Within optPBE-vdW, orthorhombic YLuS3 [Cmcm] is found to have a volume per atom of 22 A^3/atom.
Within GGA-PBEsol, ZrTa4Co [P4/mmm] is found to have a volume per atom of 17 A^3/atom.
Within r2SCAN+rVV10, tetragonal ZrNi2Cu [I4/mmm] is found to have a volume per atom of 13 A^3/atom.
hexagonal W3S2Te4 [P-6m2] was studied in r2SCAN+rVV10, where its volume per atom equals 24 A^3/atom.
Within GGA-PBEsol, monoclinic Fe2Co3Ga [P2/m] is found to have a volume per atom of 11 A^3/atom.
Within GGA-PBEsol, monoclinic Cu2TlInTe4 [C2] is found to have a volume per atom of 30 A^3/atom.
Al2Si2S3O3 [P1] was studied in GGA-PBEsol, where its volume per atom equals 14 A^3/atom.
Sr4IrS6 [R-3c] was studied in MACE-MPA-0 (machine-learned potential), where its volume per atom equals 25 A^3/atom.
orthorhombic Sc3Al2As3Se3 [Pmm2] was studied in WC, where its volume per atom equals 27 A^3/atom.
tetragonal Hf5W4 [I4/mmm] was studied in r²SCAN, where its volume per atom equals 19 A^3/atom.
Within GGA-PBEsol, cubic YGa3 [Pm-3m] is found to have a volume per atom of 19 A^3/atom.
Within r²SCAN, trigonal Ta2NbSiC4 [P3m1] is found to have a volume per atom of 13 A^3/atom.